Calculated properties

In2AsN in P4/mmm
functional: rev-vdW-DF2
mean atomic volume: 19 Å3/atom

Gd3Pd2Rh4In3 in Imm2
functional: PET-OMat-S (machine-learned potential)
mean atomic volume: 19 Å3/atom